First-principles data

formula; case; method; remark; result
the gas-phase protolysis TaCl5 + HI → TaCl4I + HCl; -; r2SCAN-D4//ωB97X-D3(BJ); "the same calculation in ωB97M-V missed its lab check on activation energies; the saddle lies below the separated products"; enthalpy barrier at 298 K with respect to the free reactants on the singlet potential energy surface 15.9 kJ/mol
intermediate in the aqueous cleavage of the Si-Si bond of SiH2(SiH3)-SiH3 (a cluster model of silicon) by HF with acetic acid; "3 further explicit waters, etchant at 1 mol/L, its parts already together, associative path; at this point: adduct"; ωB97M-V/SMD//B3LYP-D4; -; "Wiberg bond order between the central Si and the leaving Si 0.84; intrinsic atomic orbital partial charge on the central silicon atom 0.48 e; net atomic charge of the leaving Si from IAO population analysis 0.20 e; Wiberg bond index of the newly formed Si–F bond 0.26"